DFT results

We ran DFT (r2SCAN) on a Zn atom (bonded to 5 O; to 6 O without the defect; 2.48 Å from the defect) at interstitial H (charge -1; as H on metal; nearest metals In at 1.9 Å, Zn at 1.9 Å, Zn at 2.5 Å, In at 3.2 Å and In at 3.3 Å) in amorphous InGaZnO4 generated with a cooling rate of 3 K/ps (remark: not checked against measurements; a learned potential made the glass; usually not the lowest form at this charge; includes a lasting rearrangement of the glass; without the cell's charged background, about 0.2 eV higher per unit of positive charge; with the core hole its sign may differ) and found that its initial-state contribution to the Zn 1s binding energy shift from the average over Zn atoms in the defect-free film is 0.38 eV and its initial-state Zn 1s core-level binding energy shift relative to the same atom in the defect-free structure is 0.52 eV.